{"compound": "Nb impurity replacing Hf at the 180° DW on (010) in the polar o-phase (Pca2_1) of HfO2", "system": "defect of charge +1 at (0, 0, 0) in paraelectric parent coordinates, one per 53 Å² of wall, tetragonal pattern unreversed, polar layers unshifted, oxygen staying within its cation tetrahedron as the wall advances", "method": "LDA on r²SCAN+rVV10 geometries", "remark": "not checked against measurements; uncorrected for its images' field, which can attract the wall; may be far too low, as this method favours a form midway through the step", "ΔE‡ of the domain-wall step through the defect, easier direction [eV]": 0.325, "ΔE‡ of the domain-wall step through the defect, harder direction [eV]": 0.339}